Rb3SeO4H (P-43m) (on the lattice of Cs3SeO4H) was studied in SG4, where its static permittivity equals 12.2.
Ga2Te5 (I4/m) (+2.4% shear strain between [001] and [110]) was studied in PBEsol (remark: doubtful), where its static permittivity equals 25.4.